First-principles data

When rhombohedral Bi2Se4Sr3Te2 in R-3m is calculated with rVV10, the conduction-band effective mass is 0.16 m₀. We ran HSE on tetragonal MnSe4SiTl2 in I-42m and found that its lattice parameter along the a axis is 8.141 Å, its c is 6.563 Å, its calculated density is 6.167 g/cc and its average nearest-neighbor distance is 2.577 Å. We ran r2SCAN+rVV10 on hexagonal PdSe2 in P6_3/mmc and found that its E_form is 0.0 eV per atom. When monoclinic Ag3Ba3CaPd3Sr2 in C2 (under biaxial strain of +1% in the (100) plane) is calculated with HSE, the atomic volume is 32 Å³ per atom.